First-principles data

tetragonal SrAuCuGe2 (space group I-4m2)
functional: HSE06
energy of formation: -0.43 eV/atom

orthorhombic Al3In5 (space group Amm2)
functional: HSE06
energy of formation: 0.17 eV/atom

CoB (space group Pnma)
functional: RPA@r²SCAN
energy of formation: -0.24 eV/atom

tetragonal InGaSbP (space group P4/nmm)
functional: GAM
energy of formation: 0.30 eV/atom

hexagonal MgPbSSe (space group P-6m2)
functional: r²SCAN+rVV10
energy of formation: -1.06 eV/atom

PdAuNi2Sn8 (space group I4/mmm)
functional: r2SCAN
energy of formation: -0.14 eV/atom

tetragonal MgCdZn2S4 (space group I-42m)
functional: BLYP
energy of formation: -1.13 eV/atom

orthorhombic W3NbRh2 (space group Fmm2)
functional: PET-MAD-S 1.6 (machine-learned potential)
energy of formation: 0.04 eV/atom

hexagonal Ti2TaAlC2 (space group P6_3mc)
functional: r2SCAN
energy of formation: -0.87 eV/atom

monoclinic CsTlTeSe4 (space group Cm)
functional: MACE-MPA-0 (machine-learned potential)
energy of formation: -0.43 eV/atom

rhombohedral BaSbH (space group R3m)
functional: PET-MAD-S 1.6 (machine-learned potential)
energy of formation: -0.77 eV/atom

monoclinic RbK2NaCl4 (space group P2/m)
functional: LDA
energy of formation: -2.05 eV/atom